Computed values

WMo3S7Se in P3m1, -1% biaxial strain in the (0001) plane / r2SCAN+rVV10 (remark: doubtful) / electron effective mass m* 0.71 mₑ
L12 ScPt3 / PBE / Poisson's ratio (Voigt–Reuss–Hill average) 0.299 / longitudinal acoustic velocity (polycrystalline average) 4.433 km/s / S-wave velocity of the polycrystalline material 2.376 km/s / Debye characteristic temperature from elastic data 313.1 K